V_O near the GeO$_{2}$/Ge(001) interface, at a depth of 4.9 Å in amorphous GeO$_{2}$ from interface 2, 2-fold coordinated by Ge
functional: TASK
remark: one site in one model; a metastable level in HSE06; the same calculation in HSE06 missed its lab check
thermodynamic charge-state transition energy (0/-1) from the top of the germanium valence band: 0.73 eV
thermodynamic charge-state transition energy (-1/-2) from the top of the germanium valence band: 0.38 eV